| formula | case | functional | remark | result |
|---|---|---|---|---|
| amorphous InGaZnO4 of low density (5.53 g/cm³) | O atom (bonded to 1 In, 1 Ga and 1 Zn; 2.93 Å from the defect) at an O vacancy holding one H (charge -1; as H on metal; the missing O was bonded to 3 In and 1 Ga; nearest metals Zn at 1.4 Å, In at 1.8 Å, In at 2.3 Å, Ga at 3.0 Å and Ga at 3.5 Å) | HSE06 on r2SCAN geometries | such values missed their lab check; a learned potential made the glass; metals trap two of the electrons, and in HSE06 such forms are almost never as stable as charge +1; includes a lasting rearrangement of the glass | oxygen-17 quadrupolar coupling C_Q 4.77 MHz |
| α-cristobalite SiO2(101) with 4.9 single silanols per nm² | reaction Ta-O-H* + Hf(NMe2)4 → Ta-O-Hf(NMe2)3* + HNMe2 (next cycle's ligand exchange; following O-H* + TaCl5 → O-TaCl4* + HCl and then O-TaCl4* + H2O → O-TaCl3(OH)* + HCl and then O-TaCl3(OH)* + H2O → O-TaCl2(OH)2* + HCl and then O-TaCl2(OH)2* + H2O → O-TaCl(OH)3* + HCl and then O-TaCl(OH)3* + H2O → O-Ta(OH)4* + HCl; the grafted Ta is bonded to one O and one OH of the surface), 1.63 nm² cell | ωB97M-V//r2SCAN+rVV10 | not checked against measurements | reaction energy ΔE, separated reactants → separated products -1.69 eV; reaction energy to the adsorbed product state, referenced to the separated reactants, before desorption -2.55 eV; desorption energy of the gaseous product 0.85 eV |